Computed values

Within r2SCAN+SOC, a neutral Pt vacancy (next to 4 Pt and 8 Ti) in Ti5Pt3 in Cmmm (32-atom cell) is found to have a density of states within about 0.4 eV of the Fermi level of 1.236 states/eV per atom. In(Au) (next to 10 Au and 2 Sn) in intermetallic Au5Sn in R32, #155 (sublattice concentration 1/20) was studied in HSE (remark: doubtful), where its substitution energy equals -0.46 eV.